First-principles data

| compound | case | method | O–C bond length [Å] | shortest adsorbate–surface O–Ru distance [Å] | longest O–Ru bond length to the surface [Å] | vertical distance above the highest heavy atom of the adsorbate-free surface [Å] |
|---|---|---|---|---|---|---|
| bare Ru(0001) surface | O atom (bonded to C, and to 2 Ru of the surface) of intact adsorbed butanal, coverage 0.99 per nm² | r2SCAN+rVV10 | 1.35 | 2.12 | 2.28 | 1.8 |